{"formula": "post-perovskite sodium nickel fluoride", "case": "neutral vacant F site (site 1 of 2), 30-atom supercell, elemental reference states", "xc": "r2SCAN", "remark": "not the ground state", "formation energy [eV]": 5.3}
{"formula": "KTl₂AgH₄", "sg": "Imm2, orthorhombic", "xc": "EV93", "calculated energy band gap [eV]": 1.1}
{"formula": "MgHf₄N₅", "sg": "I4/m, tetragonal", "xc": "PBEsol", "N(E) within ~0.4 eV of EF [states/eV per atom]": 0.203}
{"formula": "Fr2HCl", "sg": "R-3m", "xc": "PBEsol", "electron effective mass m* [m₀]": 0.43}
{"formula": "ScZrSi", "sg": "P4/nmm", "case": "(100) surface, 12.0 Å film", "xc": "SOGGA", "remark": "doubtful: it includes the strain energy of another functional's geometry", "E_surf [J/m2]": 1.8}
{"formula": "ScPd₂Sn", "case": "(101̄0)-oriented film, thickness: approx. 12 Å, indexing: ordered cell, substitution: Pt for outermost Pd", "xc": "HSE06", "N(E) within ~0.2 eV of EF [states/eV per atom]": 0.491}
{"formula": "In₆PSb₅", "sg": "C2, monoclinic", "case": "(1 0 0)-oriented surface, film thickness 6.8 Å", "xc": "r2SCAN", "mean nearest-neighbor separation [Å]": 2.730, "film thickness measured between the outermost atomic centers [Å]": 5.108, "shortest interatomic distance [Å]": 2.584}
{"formula": "TaNbP2", "sg": "C2", "case": "neutral Ta vacancy (site 2 of 2), 36-atom cell, from the pure elements", "xc": "BLYP", "remark": "doubtful: it includes the strain energy of another functional's geometry", "formation energy [eV]": 3.2}
{"formula": "PdAu₂", "sg": "R3̄m, rhombohedral", "xc": "LDA", "remark": "doubtful: it includes the strain energy of another functional's geometry", "E_f [eV/atom]": 0.0}
{"formula": "Ir₄Rh", "sg": "R3̄m, rhombohedral", "case": "(101̄1)-oriented surface, film thickness 4.7 Å", "xc": "r2SCAN", "mean nearest-neighbor separation [Å]": 2.560, "film thickness measured between the outermost atomic centers [Å]": 4.162, "shortest interatomic distance [Å]": 2.518}
{"formula": "Sr3Nb2O8", "sg": "R-3m", "xc": "SevenNet-l3i5+D3(BJ) (machine-learned potential)", "E_f [eV/atom]": -2.9}
{"formula": "AlSeO4F", "sg": "P-1", "case": "neutral F interstitial, 28-atom cell", "xc": "DD-r2SCANH", "calculated largest energy gap near the Fermi level [eV]": 6.307, "calculated electronic gap between occupied and empty levels [eV]": 6.307, "total spin magnetic moment of the cell [μB]": 1, "highest spin magnetic moment among all atomic sites [μB]": 0.698}